Computed values

1. LiGe3P3 [#55]: DFT (r2SCAN) average volume per atom 20.6 Å³/atom
2. PrHgTl [#189]: DFT (r2SCAN) average volume per atom 27.6 Å³/atom
3. Hg2ZnTe3 [#44]: r2SCAN+rVV10 average volume per atom 32.3 Å³/atom
4. zinc-blende Ge0.5Si0.5: r2SCANh average volume per atom 21.2 Å³/atom
5. Bi15Mg32CrO72 [#143]: DFT (r2SCAN) average volume per atom 11.4 Å³/atom
6. Fe3Ni12Ge [#229]: DFT (r2SCAN) average volume per atom 10.9 Å³/atom
7. chalcopyrite ZnGeSb2 [I-42d]: HSE06+D3 average volume per atom 27.3 Å³/atom
8. CdIn4Sb4Se [Cm]: DFT (r2SCAN) average volume per atom 34.0 Å³/atom
9. TiPd2 [#139]: DFT (r2SCAN) average volume per atom 15.2 Å³/atom
10. Ag3BiSe4 [#2]: r2SCAN+rVV10 average volume per atom 24.1 Å³/atom
11. Ti2FeRu4RhB2 [#127]: DFT (r2SCAN) average volume per atom 12.4 Å³/atom
12. NaPb3Cl7 [#63]: r2SCAN+rVV10 average volume per atom 28.8 Å³/atom